{"compound": "Ga₆N₂P₃As", "space_group": "P3m1", "method": "BEEF-vdW", "calculated gap between the highest occupied and lowest unoccupied levels [eV]": 0.000}